DFT results

Task: estimate the DFT-r2SCAN result for VPd2 in Immm.
Answer: Im ε_inter at ħω = 3 eV 21 and Im ε_inter at ħω = 5 eV 6.1